tetragonal Er2Mo2O7 (I41/a) / r2SCAN+U / density: 7.93 g/cm³ / energy above competing phases: -17 meV/atom
orthorhombic Y2BiO2 (Cmce), temperature: 300, bands: hse06, doping: 20 / Boltzmann transport in two models of scattering (r2SCAN's bands fitted to HSE06's, with spin-orbit coupling) / two-signed Seebeck coefficient at 300 K: -9 μV/K
Mg3VS4 (Pm-3m), temperature: 300 / Boltzmann equation in r2SCAN+rVV10 (remark: without scattering by spins) / mean lattice thermal conductivity in r2SCAN with dispersion forces at 300 K: 22.1 W/(m K) / lattice thermal conductivity in its worst direction at 300 K by the Boltzmann equation in r2SCAN: 22.06 W/(m K) / ratio of the best direction's lattice thermal conductivity to the worst's at 300 K by the Boltzmann equation in r2SCAN: 1.00
orthorhombic ordered ScSe0.25S0.75 (Cmmm) / r2SCAN / volume: 18 Å³ per atom
orthorhombic BaSc4O6 (Cmcm) / r2SCAN / bulk modulus: 152 GPa
trigonal InGe3Te (P3m1) / r2SCAN+rVV10 / volume: 28 Å³ per atom
hexagonal W2OsN (P-6m2) / r2SCAN / shear modulus: 194 GPa / Young's modulus: 498 GPa
CeThO4 (R-3m), temperature: 300 / r2SCAN / lattice thermal conductivity along c at 300 K by the Boltzmann equation in r2SCAN: 9.35 W/(m K)
orthorhombic Cu5Te4 (Pmm2) / PBEsol / shear modulus: 22 GPa / Young's modulus: 57 GPa
orthorhombic BaAu2SnTe4 (I222) / r2SCAN / magnetic moment: 0.0 μB per atom
Cu3Ga3Al (P-3m1) / r2SCAN / phonon-limited resistivity at 300 K: 9 μΩ cm
Li2AgPO4 (Pmn21) / HSE06 / volume: 11 Å³ per atom
orthorhombic Ir4B3 (Fmm2) / r2SCAN / density: 16.69 g/cm³ / energy above competing phases: -13 meV/atom / cohesive energy: 6.98 eV/atom / states at Fermi level: 0.35 per eV per atom
hexagonal ScW2C3 (P63/mmc) / r2SCAN / magnetic moment: 0.0 μB per atom
trigonal Bi3ZnGe3As5O24 (P3) / HSE06 / volume: 11 Å³ per atom
monoclinic Mo2Si2O7 (P21/c) / r2SCAN+U / magnetic moment: 0.0 μB per atom
trigonal GeSb2(10-11) surface (P-3m1) / r2SCAN+rVV10 / surface energy: 0.6 J/m²
Mg7TiNbO6N3 (P3m1) / r2SCAN / contrast of the reflectance between polarisations at 555 nm: 27 points
orthorhombic LiCu2Sn(001) surface (Pmmn) / r2SCAN / work function: 4.1 eV
orthorhombic RhIr2 (Pnma) / time-dependent r2SCAN / main peak of electron energy loss by TDDFT: 34.1 eV
tetragonal ordered In0.8Ga0.2N(120) surface (I-4) / r2SCAN+rVV10 / ionization energy: 5.5 eV
MnAlAsSe (Pmm2) / r2SCAN / largest atomic moment: 4.24 μB / magnetisation: 0.00 T / lead of parallel spins over the best other order: -123 meV per magnetic atom
Ti8Si (I4/mmm) / r2SCAN, from the optical spectrum / plasma energy of the free electrons: 2.89 eV
trigonal Ge2Br(0001) surface (P-3m1) / r2SCAN+rVV10 / surface energy: 0.1 J/m²